the product complex for the gas-phase ligand-exchange reaction AlH(CH3)2 + SiH2I2 → Al(CH3)2I + SiH3I (singlet spin state) was studied in ωB97X-D3(BJ), where its distance between the Al and H atoms whose bond is broken in the reaction equals 3.60 Å, its Mayer bond order (MBO) of the Al–H bond cleaved during the reaction equals 0.00, its distance between the Si and I atoms whose bond is broken in the reaction equals 3.75 Å, its Mayer bond order (MBO) of the Si–I bond cleaved during the reaction equals 0.05, its Al-I bond distance (bond that forms during the reaction) equals 2.51 Å and its Mayer bond order (MBO) of the Al–I bond created during the reaction equals 0.99.
gaseous AlH2(SiMe3) (name: dihydrido(trimethylsilyl)aluminium) was studied in ωB97X-D3(BJ), where its Al–H distance (center to ligand) equals 1.596 Å, its internuclear separation R(Al–Si) equals 2.450 Å, its angle between two Al–H bonds equals 116 deg and its H–Al–Si angle equals 122 deg.
Within ωB97X-D3(BJ), gaseous AlH(NEtMe)⁺ (singlet, cation of: (ethylmethylamido)hydridoaluminium) is found to have an Al–H distance (center to ligand) of 1.546 Å, an internuclear separation R(Al–N) of 1.722 Å and a H–Al–N angle of 165 deg.
Within ωB97X-D3(BJ), gaseous AlH2(NMe3)⁻ (singlet, anion of: dihydrido(trimethylamine)aluminium) is found to have an Al–H distance (center to ligand) of 1.703 Å, an internuclear separation R(Al–N) of 2.301 Å, an angle between two Al–H bonds of 97 deg and a H–Al–N angle of 86 deg.
Within ωB97X-D3(BJ), the gas-phase ligand exchange Al(CH3)3 + BH3 → AlH(CH3)2 + BH2CH3 is found to have a length of the new aluminum–hydrogen bond in the first reaction product of 1.59 Å, an Al-H Mayer BO (bond formed, product 1) of 0.94, a Hirshfeld charge of Al in the first product of 0.55 e, a B-C bond length in the second product (bond formed by the reaction) of 1.56 Å, a second-product Mayer bond order for the newly created B–C bond of 1.16 and a charge on the boron centre in the second product by Hirshfeld partitioning of 0.18 e.